We ran HSE06-D3(BJ)//r²SCAN+rVV10 on the reaction O-[C4H12NSi]* + Hf(NO3)4 → O-Hf(NO3)3* + [C4H12NSi]NO3 at a full inhibitor layer of bis(dimethylamino)dimethylsilane (bound by SiMe2(NMe2)2 + H* → SiC4H12N* + C2H7N; 1.7 per nm²) on amorphous HfO2 with 6.7 OH per nm² (1.19 nm² cell) (remark: not checked against measurements; an unconfirmed saddle; one patch of a glass that a learned potential made) and found that its transition-state energy (relative to the separated reactants) is 1.52 eV and its activation barrier (from the adsorbed state) is 2.18 eV.